Calculated properties

| Crystal | System | Method | Remark | Result |
|---|---|---|---|---|
| the reaction IrCp(CO)* → Ir(Cp)* + CO* on Ir(100) | - | harmonic transition-state theory on RPBE//rev-vdW-DF2 | an earlier saddle may be higher | log10 of the reverse reaction rate per site in s⁻¹ at unit coverages and 300 °C -3.4 |
| the reaction Rh(chd)* + O* → Rh(cyclo[CH2CHCHCHCHCH])* + OH* on Rh(100) | chd: 1,3-cyclohexadiene | harmonic transition-state theory on r2SCAN+rVV10//rev-vdW-DF2 | the same calculation in rev-vdW-DF2 missed its lab check on barriers; a bond is so stretched that an adsorbate may be little more than its pieces; a lower path, on which other bonds change too, may exist | log10 of the reverse reaction rate per site in s⁻¹ at unit coverages and 300 °C -1.6 |
| reaction Si3H8* → SiH3SiH2* + SiH3* on Si-terminated CoSi2(111) precovered with 2.7 Me-amd per nm² | 1.49 nm² cell, Me-amd: N,N'-dimethylacetamidinate | harmonic transition-state theory on rev-vdW-DF2 | this method missed its lab check on clean surfaces' barriers; the layer rearranges into a higher form than its reference, and a lower one may exist; the layer has a lower arrangement that the search missed; the barrier may be too high, as the path starts above the reactants' lowest state | log10 of the reverse reaction rate per site in s⁻¹ at unit coverages and 300 °C -8.6 |
| elementary step Si$_2$H$_6$(ads) + I(ads) → SiH$_3$SiH$_2$(ads) + HI(ads) on Si-terminated NbSi$_2$(10-12) at a precoverage of 5.2 I nm⁻² | cell cross-section 1.53 nm^2 | harmonic transition-state theory on RPBE//rev-vdW-DF2 | the layer rearranges into a higher form than its reference, and a lower one may exist; the barrier may be too high, as the path starts above the reactants' lowest state | log10 of the reverse reaction rate per site in s⁻¹ at unit coverages and 300 °C -13.2 |
| the reaction Ru(cymene)(tmm)* + O* → Ru(cyclo[C(CH(CH3)2)CHCHC(CH2)CHCH])(tmm)* + OH* on Ru(0001) | cymene: p-cymene, tmm: trimethylenemethane | harmonic transition-state theory on r2SCAN+rVV10//rev-vdW-DF2 | the same calculation in rev-vdW-DF2 missed its lab check on barriers; an adsorbate's ring lies on the surface, and has nearly left its metal | log10 of the reverse reaction rate per site in s⁻¹ at unit coverages and 300 °C -24.9 |
| the reaction H2* → 2 H* on Mo(321) precovered with 6.3 I per nm² | 1.11 nm² cell | harmonic transition-state theory on optB88-vdW//rev-vdW-DF2 | the same calculation in rev-vdW-DF2 missed its lab check on clean surfaces' barriers; getting through the layer probably has a higher barrier; the saddle is mainly another motion than the bond's breaking | log10 of the reverse reaction rate per site in s⁻¹ at unit coverages and 300 °C 2.8; log10 of the unblocked reaction probability per gas-surface encounter at 300 °C (no blocking by the layer) -3.0 |
| the reaction Si2H6* → 2 SiH3* on Ni/Si-terminated NiSi(111) precovered with 2.6 PF3 per nm² | 1.16 nm² cell | harmonic transition-state theory on RPBE//rev-vdW-DF2 | the surface itself rearranges; the layer rearranges into a higher form than its reference, and a lower one may exist | log10 of the reverse reaction rate per site in s⁻¹ at unit coverages and 300 °C -6.8 |